DFT results

With LAK on r2SCAN geometries, we obtain for an O atom (neighbours Zn at 1.93 Å (which has 3 O), Zn at 1.95 Å (4 O), Zn at 1.98 Å (5 O), Zn at 2.01 Å (4 O); 2.67 Å from the defect) at an O vacancy holding one H (charge -1; as H on metal; the missing O was bonded to 1 Ga and 3 Zn; nearest metals Zn at 1.8 Å, Zn at 1.9 Å, Ga at 2.3 Å, Zn at 2.4 Å and Zn at 3.3 Å) in Ga-Zn-O in the amorphous phase (Ga:Zn at. ratio 1:2) (remark: such values missed their lab check; a learned potential made the glass; metals trap two of the electrons, and in HSE06 such forms are almost never as stable as charge +1; includes a lasting rearrangement of the glass) a quadrupole coupling C_Q of ¹⁷O of -1.32 MHz and a field-gradient asymmetry η of 0.21.

With PBEsol ΔSCF on HSE06 geometries, we obtain for an O atom (bonded to 1 Ga at 1.81 Å, 1 Zn at 1.91 Å and 1 In at 2.21 Å; 5.6 Å from the defect's centre; 1.7 Å into the amorphous InGaZnO4 from the interface) at an O vacancy with added 2 H (charge +4; 1.9 Å into the amorphous InGaZnO4 from the interface) in a stack of amorphous Al₂O₃ on an amorphous InGaZnO₄ substrate (remark: atoms' shifts narrowly missed their lab check; one small model of the interface; includes a wider rearrangement of the stack; atoms move off their sites; the passivant doesn't stay bonded at the defect) a core-level O 1s binding-energy shift (relative to the mean line inside the amorphous InGaZnO4 without the defect) of 0.31 eV, an initial-state part of the O 1s shift (relative to the mean line inside the amorphous InGaZnO4 without the defect) of 0.08 eV and a final-state (screening) part of the O 1s shift (relative to the mean line inside the amorphous InGaZnO4 without the defect) of 0.23 eV.

With PBE0-D3(BJ)//ωB97X-D3(BJ), we obtain for an intermediate of the gas-phase ligand exchange Sc(Me-amd)Cp2 + Si2H6 → ScHCp2 + CH3NC(CH3)N(CH3)SiH2SiH3 (singlet, with both the old and the new bonds; Me-amd: N,N'-dimethylacetamidinate) (remark: not checked against measurements) an enthalpy at 298 K relative to the separated reactants of 37.1 kJ/mol.

With HSE06 ΔSCF on r2SCAN+rVV10 geometries, we obtain for a surface Al atom (bonded to 4 O, and to F of the adsorbate; 1.1 Å below the adsorbate-free surface's top heavy atom) beside reacted WF6 (split into F5W (on Al and O) and F (on Al)) on bare amorphous Al2O3 (coverage 0.90 per nm²) (remark: its lab check passed, but had no case like this; one small patch, and a learned potential made the glass; other products may be lower) a core-level Al 2p3/2 binding-energy shift (relative to the substrate's own line) of 0.51 eV.

Calculations on the surface reaction Ir(hfac)(CO)₂* -> Ir(CF₃C(O)CC(CF₃)O)(CO)₂* + H* over the (211) facet of Ir precovered with 7.7 CO per nm² (1.82 nm² cell, hfac: hexafluoroacetylacetonate) with harmonic transition-state theory on optB88-vdW//rev-vdW-DF2 (remark: the same calculation in rev-vdW-DF2 missed its lab check on clean surfaces' barriers; may be too fast, as any rise to the separated fragments isn't counted) yield a log10 of the reaction probability per collision from the gas (300 °C, if the layer doesn't block it) of -7.6.

With HSE, we obtain for a complex of a vacant N site and Zn at the Ga position (VN–ZnGa) in hexagonal gallium mononitride (N↑ − N↓ equivalent to 0 μB at q = +2 and 1 μB at q = +1) (remark: one charge is never the lowest (negative U); such values missed their lab check) a relaxation energy (charge +2, from the geometry of charge +1) of 0.89 eV, a Huang Rhys factor (charge +2, from the geometry of charge +1) of 39, an effective phonon energy (charge +2, along the +2/+1 configuration coordinate) of 20 meV, a relaxation energy (charge +1, from the geometry of charge +2) of 0.98 eV, a Huang Rhys factor (charge +1, from the geometry of charge +2) of 40 and an effective phonon energy (charge +1, along the +2/+1 configuration coordinate) of 22 meV.

With PBEsol on HSE06 geometries, we obtain for Sb at the Hf position (SbHf) in ordered Hf₀.₅Zr₀.₅O₂ (Pc) (polar orthorhombic phase, Hf and Zr in alternate (001) planes, charge 0, spin 1/2, about C1 symmetry, nucleus: O with 1 Sb at 2.04 Å, 1 Hf at 2.13 Å and 1 Zr at 2.17 Å, 2.04 Å from the atom with the most spin) (remark: this charge is never the stable one) an isotropic ¹⁷O hyperfine coupling a of -72.0 MHz, an axial ¹⁷O hyperfine coupling b (A∥ = a + 2b) of -19.4 MHz, a quadrupole coupling eQVzz/h of ¹⁷O of -4.22 MHz and a net spin on the atom (in its Voronoi cell) of 0.123 electrons.

With rev-vdW-DF2, we obtain for the band of the O-H stretch of OH bonded to Hf and Si (one mode per cell) at the reacting site after the step O-HfCl(OH)2* + H2O → O-Hf(OH)3* + HCl (earlier: HfCl4 binds at O-H and loses Cl as HCl, then H2O replaces the grafted group's Cl with OH, releasing HCl (twice)) on α-cristobalite SiO₂(101) slab bearing 4.9 single silanols (≡Si-OH) per square nanometer of surface (lateral cell size 1.6 nm²) (remark: such values missed their lab check in r2SCAN+rVV10; the product may have lower forms) a harmonic wavenumber of 3574 cm-1.

Calculations on the [010] step on the (100) surface of platinum (Fm3̄m) (non-reconstructed (501) vicinal slab, 1 ML step height, 9.8 Å terrace width) with GGA-PBEsol (remark: the same calculation in r2SCAN+rVV10 missed its lab check) yield a step formation energy per period of 243 meV and a step formation energy per length of 62.1 meV/Å.

Calculations on an O atom (of a hydroxyl; neighbours Ga at 1.85 Å (which has 4 O), In at 2.15 Å (6 O); H at 0.974 Å; 0.97 Å from the defect) at interstitial H (charge +1; as a hydroxyl; nearest metals Ga at 2.4 Å, In at 2.6 Å, In at 2.7 Å, In at 3.0 Å and Ga at 3.1 Å) in In-Ga-O in the amorphous phase (In:Ga at. ratio 1:2) (broadening of 1 eV, energy axis shifted so the ZnO peak matches experiment) with LAK with a full core hole on r2SCAN geometries (remark: not checked against measurements; a learned potential made the glass) yield a peak cross-section of the O K-edge absorption (1st of 2 peaks) of 1.19 Mb and a peak cross-section of the O K-edge absorption (2nd of 2 peaks) of 1.28 Mb.

Calculations on the etch step *Ta + *OH + HCl(g) + H2O(g) → *Ta-Cl + H2O(g) + H2O(g) (HCl turning OH into H2O, with H2O as the proton's relay) on Ta₂O₅ (amorphous, OH surface density 4.7/nm²) (site Ta initially bonded to O at 1.90, 1.90, 1.90, 2.04, 2.09 and 2.10 Å, 1.27 nm² cell) with r2SCAN+rVV10 (remark: one patch of a glass that a learned potential made; the saddle covers only a later part of the step; the surface is metastable, as it has a lower form) yield a zero-point correction to the activation barrier (from the adsorbed state) of 0.07 eV and a zero-point correction to the transition-state energy (relative to the separated reactants) of 0.24 eV.

Calculations on an O atom (bonded to 2 Ga and 1 Zn; 3.11 Å from the defect) at an O vacancy with one H 4.1 Å away (charge -1; as H on metal; the missing O was bonded to 2 Ga and 1 Zn; the metals nearest to the vacant site are Zn at 1.3 Å, Ga at 1.4 Å, Ga at 2.5 Å, Ga at 3.3 Å and Ga at 3.7 Å) in Ga-Zn-O in the amorphous phase (Ga:Zn at. ratio 2:1) with LAK on r2SCAN geometries (remark: such values missed their lab check; a learned potential made the glass; metals trap two of the electrons; includes a lasting rearrangement of the glass) yield a quadrupole coupling C_Q of ¹⁷O of 5.10 MHz.

With GGA-PBEsol, we obtain for magnesium-doped Hf₀.₂₅Zr₀.₇₅O₂ in the polar Pca2_1 phase, Mg on 3.12% of cation sites with compensating V_O on 1.56% of O sites (no applied stress, one SQS realization with cell contents Zr₂₄Hf₇MgO₆₃) (remark: not checked against measurements) a Hill bulk modulus of 204 GPa and a Hill shear modulus of 99 GPa.

Calculations on a complex of a substitutional Se dopant and a substitutional Al dopant (SeSi–AlSi) in diamond cubic elemental silicon (Fd3̄m) (charge 0, spin 1/2, about C3v symmetry, nucleus: Si with 4 Si at 2.36 Å, 3.86 Å from the atom with the most spin, mean of 3 alike) with PBEsol on HSE06 geometries (remark: probably depends on the cell's size; the isotropic part lacks core polarization) yield an isotropic ²⁹Si hyperfine coupling a of -9.27 MHz and an axial ²⁹Si hyperfine coupling b (A∥ = a + 2b) of -0.60 MHz.

With DD-PBE0 on HSE06 geometries, we obtain for a complex of Al at the Si position and Al at the Si position (AlSi–AlSi) in β-trisilicon tetranitride (charge -1, spin 1/2, about Cs symmetry, nucleus: Si with 4 N at 1.74 Å, 3.33 Å from the atom with the most spin, mean of 2 alike) a net spin on the atom (in its Voronoi cell) of 0.000 electrons.

Calculations on the first TS of In-O cleavage (In₂O₃ cluster model In(OH)₂(H₂O)-OIn(OH)₂(H₂O), etching species Cl⁻, aqueous) (3 further explicit waters, etchant at 1 mol/L, a path on which the metal first binds the new group; at this point: In-Cl forms) with ωB97M-V/SMD//B3LYP-D4 yield a In-O Wiberg bond order (bond to the leaving group) of 0.42 and a In-Cl Wiberg bond order (forming bond) of 0.15.

Calculations on SiH2Cl adsorbed on Ru/Si-terminated CsCl-type RuSi(110) precovered with 3.1 PF3 per nm² (simulation cell of 0.97 nm² in the surface plane) with rev-vdW-DF2 (remark: this method missed its lab check on clean surfaces) yield a formation energy (against SiH4(g), HCl(g) and H2(g)) of -2.03 eV and a change in adsorption energy from the clean surface (positive if weaker) of 0.20 eV.

With r²SCAN, we obtain for Ti on Zn's site in Zn4SeS3 (P-43m) (an ordered alloy) a distance from the Ti atom to its nearest neighbour, S (charge +1) of 2.38 Å, a displacement of the Ti atom from the lattice site (charge +1) of 0.05 Å, a distance from the Ti atom to its nearest neighbour, S (charge 0) of 2.46 Å and a displacement of the Ti atom from the lattice site (charge 0) of 0.04 Å.

With r²SCAN, we obtain for C on N's site with added H near the interface of Al2O3 on GaN(0001) (1.5 Å into the GaN from its (0001) gallium-face interface with Al₂O₃ (interface 1)) (remark: one site in one model; one charge is only metastable; includes a wider rearrangement of the stack; its depth differs with its charge; the same calculation in HSE06 missed its lab check) a transition level above valence band of GaN (+4/+3) of -0.03 eV, a transition level above valence band of GaN (+4/0) of -0.15 eV and a transition level above valence band of GaN (+2/+1) of -1.07 eV.

With DD-r2SCAN, we obtain for a vacancy of Y in cubic Y2O3 (Ia-3) (on the Y site with 6 O neighbours at a mean 2.28 Å, net spin 1 μB at charge 0 and 0 μB at charge -1) (remark: one charge is never the lowest (negative U); the host also self-traps holes; such values missed their lab check) a vertical emission energy if radiative (hole capture at charge -1) of 1.09 eV and a vertical photoionization energy (hole release from charge 0) of 4.39 eV.

Calculations on a surface Hf atom (bonded to 6 O, and to Cl of the adsorbate; 1.1 Å below the adsorbate-free surface's top heavy atom; one of 2 alike) beside intact adsorbed Si2Cl6 on clean monoclinic HfO₂(001) slab (adsorbed at an areal density of 0.95/nm²) with HSE06 ΔSCF on r2SCAN+rVV10 geometries (remark: its lab check passed, but had no case like this; the surface is metastable, as it has a lower form; at best metastable, as a reacted form is lower; less sure for a transition metal in a compound) yield a core-level Hf 4f7/2 binding-energy shift (relative to the substrate's own line) of 0.25 eV.

With PBEsol on HSE06 geometries, we obtain for Mn at the Ti position (MnTi) in antiferrodistortive strontium titanium trioxide (charge -1, spin 2, about C1 symmetry, nucleus: Ti with 6 O at 1.80 to 2.05 Å, 3.89 Å from the atom with the most spin) (remark: not checked against measurements; some of the distortion may be the host's own) a quadrupole coupling eQVzz/h of ⁴⁷Ti of -21.5 MHz.

With r2SCAN with HSE06 band edges, we obtain for interstitial Pd in ScAl7N8 (Cm) (an ordered alloy) (remark: a lower state may be missing; not converged with the cell's size; less sure for a partly filled d or f shell; a charge may not be stable; the host's gap may be too narrow) a transition level above valence band (0/-1) of 5.22 eV, a transition level below conduction band (0/-1) of 0.12 eV, a transition level above valence band (-1/-2) of 5.28 eV and a transition level below conduction band (-1/-2) of 0.07 eV.

Calculations on CH₃OH adsorbed on the Si-terminated HfSi(210) surface (b < c < a) with optB88-vdW//rev-vdW-DF2 (remark: the same calculation in rev-vdW-DF2 missed its lab check on binding energies) yield a harmonic free energy of adsorption at 10 Pa (200 °C) of 0.00 eV, a harmonic free energy of adsorption at 10 Pa (300 °C) of 0.23 eV and a harmonic free energy of adsorption at 10 Pa (400 °C) of 0.46 eV.

Calculations on a Ga atom (bonded to 1 O at 1.81 Å and 3 As at 2.55 to 2.65 Å; bonded to the added O; 2.0 Å into the In0.5Ga0.5As from the interface) at an As dangling bond (backed by one Al, one Ga and one In) with O in place of the As (charge 0; 0.7 Å into the In0.5Ga0.5As from the interface) in a stack of Al₂O₃ on the As-terminated In₀.₅Ga₀.₅As(001) surface with HSE (remark: one small model of the interface; the alloy is an ordered stand-in) yield an intrinsic-atomic-orbital (IAO) charge of Ga (ground state) of 0.50 e.

Calculations on a Ga atom (bonded to 4 O at 1.79 to 1.94 Å) in Ga-Zn-O in the amorphous phase (Ga:Zn at. ratio 1:1) (quenched, defect-free, sample ID 6) with HSE06 on r2SCAN geometries (remark: such values missed their lab check; a learned potential made the glass) yield a quadrupole coupling C_Q of ⁷¹Ga of 18.4 MHz.

Calculations on a single Co adatom on the Ta_0.75Sb_0.25 top layer of Ta(110) with RPBE (remark: the same calculation in r2SCAN+rVV10 missed its lab check on metal adatoms; the adatom is metastable, as it's lower once it enters or rearranges the surface; the adatom is partly embedded, or the surface buckles under it; functionals disagree on its spin; the added element's arrangement is assumed) yield an adsorption energy from the free atom (negative if bound) of -4.031 eV.

Calculations on a lone Cu adatom on biaxially stretched single-layer WSe₂ (1.5% tensile strain) with rev-vdW-DF2 (remark: the same calculation in r2SCAN+rVV10 missed its lab check on metal adatoms) yield an adsorption energy from the free atom (negative if bound) of -1.046 eV.

With r2SCAN ΔSCF on r2SCAN+rVV10 geometries, we obtain for a Cl atom (bonded to Ge, and to Ru of the surface) of intact adsorbed GeCl4 on O-precovered Ru(0001) (0.25 ML, hcp sites, 2×2) (adsorbed at an areal density of 0.99/nm²) (remark: its lab check passed, but had no case like this; at best metastable, as a reacted form is lower) a core-level Cl 2p3/2 binding energy (from the Fermi level, calibrated to one measured line) of 199.58 eV.

With r²SCAN, we obtain for an O atom (bonded to 1 In and 2 Ga; 2.60 Å from the defect) at an O vacancy with one H 2.1 Å away (charge -1; as H on metal; the missing O was bonded to 1 In and 2 Ga; the metals nearest to the vacant site are Ga at 1.6 Å, Ga at 1.6 Å, In at 2.3 Å, Ga at 3.5 Å and Ga at 3.8 Å) in In-Ga-Zn oxide (amorphous, 2:3:1 metal atomic ratio) (remark: such values missed their lab check; a learned potential made the glass; metals trap two of the electrons, and in HSE06 such forms are almost never as stable as charge +1) a quadrupole coupling C_Q of ¹⁷O of 4.64 MHz and a field-gradient asymmetry η of 0.34.

With TASK on r2SCAN geometries, we obtain for Zn₂SnO₄ (P₄₁₂₂) doped with In on 3.12% of the Zn sites (7.7×10²⁰ cm⁻³) (neutral impurity under periodic boundary conditions, site surrounded by 6 O, site-symmetry group 2, cell held at the undoped r2SCAN lattice, without spin-orbit coupling) (remark: the same calculation in HSE06 missed its lab check; another form is close in energy, and other methods may prefer it) a rise of the absorption edge (undoped host with as many electrons in rigid bands) of 0.881 eV, an optical effective mass (undoped host with as many electrons in rigid bands) of 0.416 m_e and a unscreened plasma energy (undoped host with as many electrons in rigid bands) of 1.60 eV.

With ωB97X-D3(BJ), we obtain for the gas-phase reaction MoH2Cp2 + Si(OOH)(OSiH3)3 → MoH(OOSi(OSiH3)3)Cp2 + H2 (second reactant: a molecular model of a hydroperoxide; surface modeled: silica) a Mo-H distance (reacting bond in the first reactant) of 1.67 Å, a Mo-H Mayer bond order (reacting bond in the first reactant) of 0.84, a Hirshfeld charge on the Mo in the first reactant of 0.35 e, a H-O distance (reacting bond in the second reactant) of 0.97 Å and a H-O Mayer bond order (reacting bond in the second reactant) of 0.96.